At the r2SCAN+rVV10 level, ZnO (wurtzite), Li content 4.17% and Y content 4.17% of cation sites (stress-free, one quasi-random Zn44Li2Y2O48 cell) shows a mean Bader charge of Zn of 1.28 e, a mean Bader charge of Li of 0.89 e, a mean Bader charge of Y of 2.15 e and a mean Bader charge of O of -1.30 e.
According to r2SCAN+rVV10, ZnO (wurtzite) (stress-free) has a mean Bader charge of Zn of 1.29 e and a mean Bader charge of O of -1.29 e.
According to r2SCAN+rVV10, layered hexagonal phase of ZnO with a magnesium cation fraction of 33.3%, constrained to stay flat (clamped to the wurtzite phase's (0001) plane at +3% biaxial strain, one quasi-random Zn32Mg16O48 cell) has a mean Bader charge of Zn of 1.30 e, a mean Bader charge of Mg of 1.74 e and a mean Bader charge of O of -1.45 e.
At the r2SCAN+rVV10 level, rock salt ZnO with Li on 4.17% of the cation sites and In on 4.17% of the cation sites (stress-free, one quasi-random Zn44Li2In2O48 cell) shows a mean Bader charge of Zn of 1.33 e, a mean Bader charge of In of 1.93 e, a mean Bader charge of Li of 0.91 e and a mean Bader charge of O of -1.34 e.
At the r2SCAN+rVV10 level, wurtzite ZnO doped with Si (2.08% of cation sites), charge-compensated by cation vacancies (2.08% of cation sites) (stress-free, one quasi-random Zn46SiO48 cell) shows a mean Bader charge of Zn of 1.29 e, a mean Bader charge of Si of 3.30 e and a mean Bader charge of O of -1.31 e.
According to r2SCAN+rVV10, ZnO (wurtzite), Na content 16.7% and Ga content 16.7% of cation sites (stress-free, one quasi-random Zn32Na8Ga8O48 cell) has a mean Bader charge of Zn of 1.28 e, a mean Bader charge of Na of 0.86 e, a mean Bader charge of Ga of 1.90 e and a mean Bader charge of O of -1.31 e.
At the r2SCAN+rVV10 level, antipolar orthorhombic (Pbca) ZrO2 with Zn on 6.25% of the cation sites and compensating vacancies on 3.12% of the O sites (stress-free, one quasi-random Zr30Zn2O62 cell) shows a mean Bader charge of Zn of 1.38 e, a mean Bader charge of Zr of 2.68 e and a mean Bader charge of O of -1.34 e.
At the r2SCAN+rVV10 level, zinc blende Zn0.67Mg0.33O with Y on 8.33% of the cation sites and compensating vacancies on 4.17% of the cation sites (stress-free, one quasi-random Zn26Mg16Y4O48 cell) shows a mean Bader charge of Zn of 1.26 e, a mean Bader charge of Mg of 1.73 e, a mean Bader charge of Y of 2.17 e and a mean Bader charge of O of -1.44 e.
At the r2SCAN+rVV10 level, wurtzite Zn0.67Mg0.33O with Se on 8.33% of the anion sites (stress-free, one quasi-random Zn32Mg16O44Se4 cell) shows a mean Bader charge of Zn of 1.22 e, a mean Bader charge of Mg of 1.74 e, a mean Bader charge of Se of -0.91 e and a mean Bader charge of O of -1.44 e.
According to r2SCAN+rVV10, polar orthorhombic (Pca21) ZrO2 with Zn on 3.12% of the cation sites and compensating vacancies on 1.56% of the O sites (stress-free, one quasi-random Zr31ZnO63 cell) has a mean Bader charge of Zn of 1.37 e, a mean Bader charge of Zr of 2.69 e and a mean Bader charge of O of -1.34 e.
At the r2SCAN+rVV10 level, wurtzite-type Zn0.67Mg0.33O with calcium substituted on 8.33% of the cation sites (stress-free, one quasi-random Zn28Mg16Ca4O48 cell) shows a mean Bader charge of Zn of 1.27 e, a mean Bader charge of Mg of 1.73 e, a mean Bader charge of Ca of 1.52 e and a mean Bader charge of O of -1.45 e.
At the r2SCAN level, a random wurtzite Zn0.917Mg0.083O alloy shows a mean Bader charge of Zn of 1.29 e, a mean Bader charge of Mg of 1.74 e and a mean Bader charge of O of -1.33 e.
At the r2SCAN+rVV10 level, wurtzite ZnO with Ca on 8.33% of the cation sites ((0001) film at -1% biaxial strain, one quasi-random Zn44Ca4O48 cell) shows a mean Bader charge of Zn of 1.28 e, a mean Bader charge of Ca of 1.53 e and a mean Bader charge of O of -1.30 e.
At the r2SCAN+rVV10 level, wurtzite ZnO with Be on 8.33% of the cation sites ((0001) film at 0% biaxial strain, one quasi-random Zn44Be4O48 cell) shows a mean Bader charge of Zn of 1.29 e, a mean Bader charge of Be of 1.77 e and a mean Bader charge of O of -1.33 e.
According to r2SCAN+rVV10, wurtzite ZnO doped with Al (8.33% of cation sites), charge-compensated by cation vacancies (4.17% of cation sites) (stress-free, one quasi-random Zn42Al4O48 cell) has a mean Bader charge of Zn of 1.29 e, a mean Bader charge of Al of 2.56 e and a mean Bader charge of O of -1.35 e.
At the r2SCAN+rVV10 level, wurtzite-type ZnO with beryllium substituted on 25% of the cation sites ((0001) film at +2% biaxial strain, one quasi-random Zn36Be12O48 cell) shows a mean Bader charge of Zn of 1.29 e, a mean Bader charge of Be of 1.77 e and a mean Bader charge of O of -1.41 e.
According to r2SCAN+rVV10, wurtzite ZnO in which Na replaces 4.17% of the cations and 2.08% of the O sites are left vacant for charge compensation (stress-free, one quasi-random Zn46Na2O47 cell) has a mean Bader charge of Zn of 1.28 e, a mean Bader charge of Na of 0.86 e and a mean Bader charge of O of -1.29 e.
According to r2SCAN+rVV10, halite-type ZnO with cadmium replacing 16.7% of the host cations (stress-free, one quasi-random Zn40Cd8O48 cell) has a mean Bader charge of Zn of 1.33 e, a mean Bader charge of Cd of 1.26 e and a mean Bader charge of O of -1.32 e.
At the r2SCAN+rVV10 level, ZnO (wurtzite), Mg content 25% of all cation sites, Mg in alternate (0001) layers only (stress-free, Zn36Mg12O48 cell) shows a mean Bader charge of Zn of 1.28 e, a mean Bader charge of Mg of 1.73 e and a mean Bader charge of O of -1.39 e.
According to r2SCAN+rVV10, zinc blende ZnO with Be on 8.33% of the cation sites (stress-free, one quasi-random Zn44Be4O48 cell) has a mean Bader charge of Zn of 1.28 e, a mean Bader charge of Be of 1.76 e and a mean Bader charge of O of -1.32 e.
At the r2SCAN+rVV10 level, wurtzite ZnO with Sr on 16.7% of the cation sites (stress-free, one quasi-random Zn40Sr8O48 cell) shows a mean Bader charge of Zn of 1.27 e, a mean Bader charge of Sr of 1.55 e and a mean Bader charge of O of -1.31 e.
According to r2SCAN+rVV10, wurtzite-type Zn0.67Mg0.33O with beryllium substituted on 16.7% of the cation sites (stress-free, one quasi-random Zn24Mg16Be8O48 cell) has a mean Bader charge of Zn of 1.27 e, a mean Bader charge of Mg of 1.73 e, a mean Bader charge of Be of 1.76 e and a mean Bader charge of O of -1.51 e.
At the r2SCAN+rVV10 level, zinc blende ZnO with Be on 16.7% of the cation sites (stress-free, one quasi-random Zn40Be8O48 cell) shows a mean Bader charge of Zn of 1.28 e, a mean Bader charge of Be of 1.76 e and a mean Bader charge of O of -1.36 e.
According to r2SCAN+rVV10, ZnO (wurtzite), Li content 25% and Sc content 25% of cation sites (stress-free, one quasi-random Zn24Li12Sc12O48 cell) has a mean Bader charge of Zn of 1.28 e, a mean Bader charge of Li of 0.89 e, a mean Bader charge of Sc of 2.03 e and a mean Bader charge of O of -1.37 e.
According to r2SCAN, a random zinc-blende ZnSe0.75Te0.25 alloy has a mean Bader charge of Zn of 0.78 e, a mean Bader charge of Se of -0.84 e and a mean Bader charge of Te of -0.61 e.
At the r2SCAN+rVV10 level, ZnO (wurtzite), Li content 4.17% and B content 4.17% of cation sites (stress-free, one quasi-random Zn44Li2B2O48 cell) shows a mean Bader charge of Zn of 1.29 e, a mean Bader charge of Li of 0.89 e, a mean Bader charge of B of 2.42 e and a mean Bader charge of O of -1.32 e.
According to r2SCAN+rVV10, wurtzite-phase ZnO with an uncompensated oxygen vacancy concentration of 2.08% of O sites (stress-free, Zn48O47 cell) has a mean Bader charge of Zn of 1.26 e and a mean Bader charge of O of -1.29 e.
At the r2SCAN+rVV10 level, halite-type ZnO with magnesium replacing 16.7% of the host cations (stress-free, one quasi-random Zn40Mg8O48 cell) shows a mean Bader charge of Zn of 1.33 e, a mean Bader charge of Mg of 1.75 e and a mean Bader charge of O of -1.40 e.
According to r2SCAN+rVV10, wurtzite-type ZnO with calcium substituted on 25% of the cation sites ((0001) film at -1% biaxial strain, one quasi-random Zn36Ca12O48 cell) has a mean Bader charge of Zn of 1.27 e, a mean Bader charge of Ca of 1.53 e and a mean Bader charge of O of -1.33 e.
At the r2SCAN+rVV10 level, wurtzite ZnO doped with Sn (4.17% of cation sites), charge-compensated by cation vacancies (4.17% of cation sites) (stress-free, one quasi-random Zn44Sn2O48 cell) shows a mean Bader charge of Zn of 1.29 e, a mean Bader charge of Sn of 2.43 e and a mean Bader charge of O of -1.29 e.
According to r2SCAN+rVV10, zinc blende ZnO with Sr on 4.17% of the cation sites (stress-free, one quasi-random Zn46Sr2O48 cell) has a mean Bader charge of Zn of 1.28 e, a mean Bader charge of Sr of 1.54 e and a mean Bader charge of O of -1.29 e.
According to r2SCAN+rVV10, wurtzite-type ZnO with magnesium substituted on 50% of the cation sites ((0001) film at -2% biaxial strain, one quasi-random Zn24Mg24O48 cell) has a mean Bader charge of Zn of 1.27 e, a mean Bader charge of Mg of 1.73 e and a mean Bader charge of O of -1.50 e.